DFT results

At the TM level, carbon replacing oxygen (4-fold site) in high-pressure clinoenstatite (MgSiO$_3$) (No. 15) (1 out of 24) (remark: doubtful: it includes the strain energy of another functional's geometry) shows a ΔE$_{sub}$ of 8.9 eV.

At the HSE06 level, a neutral missing scandium atom in SrSc$_2$O$_4$ (No. 63) (42 atoms per supercell) shows a computed largest gap near E$_F$ of 2.214 eV, a computed HOMO-LUMO gap of 0.029 eV, a net spin magnetisation per cell of 3 μB and a maximum spin magnetic moment on a single atom of 0.724 μB.

According to r2SCAN, the (010) CoNi$_5$Zn$_6$ surface (No. 65) (t$_{film}$ = 5.8 Å) has a workfunction of 4.7 eV.

At the rVV10 level, a neutral missing tungsten atom (site 2 of 2) in TaW$_2$MoSe$_8$ (No. 8) (24 atoms per supercell) shows a density of states N(E) averaged over approximately E$_F$ ± 0.4 eV of 0.290 states/eV per atom.

According to r2SCAN, β-Zn2V2O7 (C2/m) has a median photon energy of the optical transitions of 5.731 eV.

According to PBEsol, TiPd$_4$Au$_3$ (No. 12) has a density of states N(E) averaged over approximately E$_F$ ± 0.4 eV of 0.531 states/eV per atom.

According to r2SCAN, ScZrIn (No. 194) has an E$_{form}$ of -0.4 eV/atom.

At the r2SCAN level, a neutral missing nickel atom (5-fold site) in Ni$_5$Si$_3$ (No. 193) (32 atoms per supercell) shows an average outward displacement of the defect's nearest neighbors of -0.059 Å and a largest displacement of a host atom of 0.129 Å.

According to WC, the (110) AuAg$_4$ surface (No. 87) (t$_{film}$ = 13.6 Å) (remark: doubtful) has a density of states N(E) averaged over approximately E$_F$ ± 0.2 eV of 0.334 states/eV per atom.

According to MACE-MPA-0 (machine-learned potential), the (11$\bar{2}$0) TaNb$_2$VN$_4$ surface (No. 156) (t$_{film}$ = 5.8 Å) has a specific surface energy of 2.1 J/m².

At the EAM (force field) level, W4Pt5Cu (P4/mmm) shows a bulk modulus B$_0$ of 176 GPa.

According to optPBE-vdW, TaV$_4$Pd (No. 65) has an E$_{form}$ of -0.1 eV/atom.

At the HISS level, a (100) film of Sr$_2$In$_2$O$_5$ (thickness ≈ 14 Å, indices referred to the ordered cell, Ca substituted for the outermost Sr) shows an IP of 5.6 eV.

At the r2SCAN level, CuCo$_2$As$_2$O$_8$ (No. 2) shows a maximum spin magnetic moment on a single atom of 2.638 μB.

At the PBEsol level, platinum replacing copper (next to 3 Ca and 6 Mg) in CaMgCu (No. 157) (1 out of 18) shows a ΔE$_{sub}$ of -2.1 eV.

At the SevenNet-0 (machine-learned potential) level, nitrogen replacing oxygen (next to 2 Bi and 1 In) in InBiO$_4$ (No. 13) (1 out of 16) shows a ΔE$_{sub}$ of 4.1 eV.